{"compound": "OH-terminated amorphous Al2O3 (7.2 OH nm⁻²)", "system": "reaction O-H* + MoOCl4 → O-MoOCl3* + HCl at a full inhibitor layer of (dimethylamino)trimethylsilane (bound by SiMe3(NMe2) + H* → SiC3H9* + C2H7N; 2.7 per nm²), less one molecule per cell,, simulation cell cross-section 1.11 nm²", "method": "rev-vdW-DF2//r2SCAN+rVV10", "remark": "not checked against measurements; one patch of a glass that a learned potential made; the slab has a lower form", "apparent activation energy relative to the separated reactants [eV]": -0.53, "ΔE‡ (from the adsorbed state) [eV]": 0.21, "increase in TS energy caused by the inhibitor, relative to the uninhibited surface, each at its best site [eV]": 0.46, "adsorbed-product state energy with respect to the isolated reactants [eV]": -1.29, "reaction energy from the separated reactants to the separated products [eV]": -1.08}
{"compound": "amorphous Si3N4 surface with 4.3 NH2 nm⁻² and 4.3 NH nm⁻²", "system": "reaction [C5HF6O2]* + Mo(CO)6 → [C5HF6O2]Mo(CO)5* + CO at a full inhibitor layer of hexafluoroacetylacetone (enol) (bound by Hhfac + NH2* → C5HO2F6* + NH3; 1.7 per nm²), simulation cell cross-section 1.16 nm²", "method": "rev-vdW-DF2//r2SCAN+rVV10", "remark": "not checked against measurements; its edge-sharing tetrahedra may be unusually reactive; one patch of a glass that a learned potential made; the slab has a lower form", "apparent activation energy relative to the separated reactants [eV]": 1.33, "ΔE‡ (from the adsorbed state) [eV]": 1.69, "adsorbed-product state energy with respect to the isolated reactants [eV]": 0.82, "reaction energy from the separated reactants to the separated products [eV]": 0.95}